Calculated properties

MS0 predicts that the (100) surface plane of In2Se5 in I4/m (10.9 Å film) has a theoretical band gap of 1.7 eV.
DFT (r2SCAN) gives RhAu4 in I4/m a theoretical band gap of 0.0 eV.
DFT (r2SCAN) gives the (10-11) surface plane of Mg7In2 in P-31m (8.1 Å film) a theoretical band gap of 0.0 eV.
hybrid DFT (HSE06) predicts that the (10-10) surface plane of SrMg2Au4Al in R-3m (3.9 Å film) has a theoretical band gap of 0.0 eV.
hybrid DFT (HSE06) gives MgHgTe2 in Pmn21 a theoretical band gap of 1.3 eV.
hybrid DFT (HSE06) predicts that ZnCdTaN3 in C2/m has a theoretical band gap of 2.2 eV.
hybrid DFT (HSE06) predicts that HfO2 in P42/nmc has a theoretical band gap of 6.3 eV. In the lab, HfO2 (monoclinic, P21/c) shows a band gap of 5.7 eV.
DFT (r2SCAN) gives the (11-20) surface of LaYPS in R3m (4.0 Å film) a theoretical band gap of 0.0 eV.
hybrid DFT (HSE06) predicts that the (100) surface plane of BaMgGa3 in I-4m2 (6.8 Å film) has a theoretical band gap of 0.0 eV.
HSE12 gives the (100) surface plane of Co2NiAl5 in I4mm (7.9 Å film) a theoretical band gap of 0.0 eV.
DFT-LDA gives Ba2PtCuZn6 in R-3m a theoretical band gap of 0.0 eV.
r2SCAN+rVV10 gives the (110) surface plane of Rb2PdF3Br in Amm2 (5.4 Å film) (remark: doubtful: the cells may differ in a second way, such as a distortion that only some of them made, so their differences needn't come from the stated change) a theoretical band gap of 1.6 eV.
TM gives a 2D slab of Hf3Zr2S2Se8 in Cm (1 layer) a theoretical band gap of 0.8 eV.
hybrid DFT (HSE06) predicts that the (010) surface plane of Ba3In4Ge2 in C2/m (4.8 Å film) has a theoretical band gap of 0.0 eV.
HISS+SOC gives the (110) surface plane of NbNi in P4/mmm (7.6 Å film) a theoretical band gap of 0.0 eV.
hybrid DFT (HSE06) gives a (100) film of LaRhPdSbAs (about 9 Å thick (on the ordered crystal's own axes), with Ir for the outermost Rh) a theoretical band gap of 0.0 eV.